{"formula": "Ga1 O3 Sc1", "sg": "Pna21, No. 33", "xc": "HSE06 hybrid DFT", "calculated Eg^dir [eV]": 5.37}
{"formula": "Co1 Nb6 O24 Sc5", "sg": "P-1, No. 2", "xc": "r2SCAN meta-GGA", "net spin moment [Bohr magnetons per atom]": 0.00}
{"formula": "(112)-oriented Ag1 Ga1 Te3 Zn1 surface", "sg": "Cm, No. 8", "xc": "r²SCAN+rVV10", "surface formation energy [J/m2]": 0.41}
{"formula": "O32 S2 Sn13", "sg": "Cmmm, No. 65", "xc": "HSE06 hybrid DFT", "calculated bandgap [eV]": 2.91}